Simulation summary

formula; functional; computed VBM–CBM gap [eV]
sodalite-type Ca₄Al₆O₁₂Te; HSE06; 4.19